r²SCAN with semicore states gives an O atom (bonded to 1 Ga and 2 Zn at 1.82 to 1.95 Å) (the lower in coupling of 2 such) in amorphous ternary oxide containing gallium and zinc in a mole ratio of 1 to 1 (pristine, quenched model 6) (remark: such values missed their lab check; a learned potential made the glass) a quadrupole coupling C_Q of ¹⁷O of 5.49 MHz.

r2SCAN predicts that Al on Si's site next to C on Si's site in 4H-SiC (P63mc) (in its lowest form at each charge) (remark: not checked against measurements) has a transition level above valence band (0/-1) of 0.25 eV, a pressure coefficient of the transition level's height above the valence band (0/-1) of 1 meV/GPa and a pressure coefficient of the transition level's depth below the conduction band (0/-1) of 1 meV/GPa.